Computed values

Calculations on GaVC2 (space group P3m1) (+2% biaxial strain in the (0001) plane) with DFT-r2SCAN (remark: doubtful: the average over energy may be far from the value at the Fermi level itself, and can even change the other way) yield a mean density of states in a window of roughly ±0.4 eV centred on E_F of 0.325 states/eV per atom.
Calculations on Mo1 Nb1 Se8 W2 (space group P-6m2) with DFT (LDA) yield a mean density of states in a window of roughly ±0.4 eV centred on E_F of 0.218 states/eV per atom.
Calculations on Ag1 Al1 Co1 Cu1 (space group I-4m2) (-2% biaxial strain in the (001) plane) with DFT-PBEsol yield a mean density of states in a window of roughly ±0.4 eV centred on E_F of 0.882 states/eV per atom, a largest local spin magnetic moment μ_spin of 0.842 μB, an elastic strain energy of 5.296 meV/atom and an average of the two in-plane principal stresses (tension taken as positive) of -3.427 GPa.
Calculations on Fe3 Li4 Ni1 O8 (space group R-3m) with DFT-PBEsol (remark: doubtful) yield a mean density of states in a window of roughly ±0.4 eV centred on E_F of 0.646 states/eV per atom and an electron spin polarization in an energy window around E_F of -62.09 %.
With DFT-r2SCAN, we obtain for Ge1 Hf1 O8 W2 (space group P4/mmm) a mean density of states in a window of roughly ±0.4 eV centred on E_F of 0.453 states/eV per atom.
With PBE+D3(BJ), we obtain for Mo3 Nb1 S8 (space group Pmm2) a mean density of states in a window of roughly ±0.4 eV centred on E_F of 0.240 states/eV per atom.
Calculations on Hf2 O8 Si1 W1 (space group Pm) (at 3 GPa) with DFT-PBEsol yield a mean density of states in a window of roughly ±0.4 eV centred on E_F of 0.232 states/eV per atom.
Calculations on Ga10 Ni2 Sc1 Y1 (space group Pmmm) with DFT (LDA) yield a mean density of states in a window of roughly ±0.4 eV centred on E_F of 0.362 states/eV per atom.
Calculations on Al2 As3 In4 N3 (space group Pmm2) with DFT-PBEsol yield a mean density of states in a window of roughly ±0.4 eV centred on E_F of 0.170 states/eV per atom.
Calculations on ordered Zr0.5Ti0.5Nb2Si6 (space group P2) with DFT-r2SCAN yield a mean density of states in a window of roughly ±0.4 eV centred on E_F of 0.256 states/eV per atom.
With DFT-PBE, we obtain for Hf2 Nb1 O8 Zr1 (space group Pmm2) (+2% biaxial strain in the (001) plane, other dimensions held) (remark: doubtful: the average over energy may be far from the value at the Fermi level itself, and can even change the other way) a mean density of states in a window of roughly ±0.4 eV centred on E_F of 0.254 states/eV per atom.
With DFT-PBE, we obtain for simple cubic elemental bismuth (space group Pm-3m) (started as P21/m) a mean density of states in a window of roughly ±0.4 eV centred on E_F of 0.638 states/eV per atom and a ΔE (vs. Pm-3m phase) of -0.97 meV/atom.
Calculations on TiV3Co4Si4 (space group Pm) (+1.6% uniaxial strain along [100], other dimensions held) with DFT-PBEsol yield a mean density of states in a window of roughly ±0.4 eV centred on E_F of 0.761 states/eV per atom, an elastic strain energy of 3.102 meV/atom and a stress along the uniaxial loading direction (positive for tension) of 5.273 GPa.
Calculations on Zr10SiAsSb6 (space group P-31m) with DFT-r2SCAN yield a mean density of states in a window of roughly ±0.4 eV centred on E_F of 0.483 states/eV per atom.
Calculations on ordered CoGe0.25Si0.75 (space group P2_1) (at 10 GPa) with DFT-PBEsol yield a mean density of states in a window of roughly ±0.4 eV centred on E_F of 0.354 states/eV per atom.
Calculations on As3 B2 Ga4 N3 (space group Cm) with PBEsol+D3 yield a mean density of states in a window of roughly ±0.4 eV centred on E_F of 0.210 states/eV per atom.